First-principles data

[r²SCAN] amorphous-phase InGaZnO4, Ga atom (bonded to 5 O; to 4 O without the defect; 3.13 Å from the defect) at interstitial H (charge +1; as a hydroxyl; nearest metals Ga at 2.4 Å, Ga at 2.5 Å, Zn at 2.7 Å, Ga at 3.0 Å and Ga at 3.1 Å) (remark: not checked against measurements; a learned potential made the glass; without the cell's charged background, about 0.2 eV higher per unit of positive charge; with the core hole its sign may differ): initial-state Ga 1s binding-energy shift (relative to its element's mean in the defect-free film) = 0.06 eV, initial-state Ga 1s binding-energy shift (relative to the same atom without the defect) = -0.08 eV